compound	symmetry	system	functional	remark	result
cubic zirconium nitride	Fm-3m	uniaxial tension along [111] superimposed on a constant hydrostatic pressure of 4 GPa, other stress components relaxed, stress and strain relative to the hydrostatic state	r2SCAN meta-GGA	-	strain enthalpy (at 15% tensile strain) 264.0 meV/atom; strain enthalpy (at 17.5% tensile strain) 355.7 meV/atom; strain enthalpy (at 20% tensile strain) 459.3 meV/atom
RuSi	Pm-3m	under a constant hydrostatic pressure of 4 GPa, in tension along [111], other stresses relaxed, stress and strain counted from the hydrostatic state	r2SCAN meta-GGA	past the first instability in r2SCAN	strain enthalpy (at 25% tensile strain) 305.9 meV/atom; strain enthalpy (at 27.5% tensile strain) 344.7 meV/atom; strain enthalpy (at 30% tensile strain) 382.6 meV/atom; strain enthalpy (at 32.5% tensile strain) 419.7 meV/atom